r2SCAN molecular dynamics predicts that the recoil ejection of AlCl from the surface of aluminum (110) (clean starting surface, added chlorine coverage 13.3 nm⁻²) (kick along the outward normal to the group fragment of 1 Al and 1 Cl as a whole with ligands that it shared with its neighbours, which has 6 Al-Al and 1 Cl-Al bonds to the surface and whose Al lies 5.69 Å below the highest atom, 0.90 nm² cell at 0 K) (remark: not checked against measurements; may be off, as the trajectory didn't conserve energy well) has an outward kinetic energy left to the Al4Cl10 once it has escaped (estimated after a recoil of 6.039 eV) of 0.06 eV.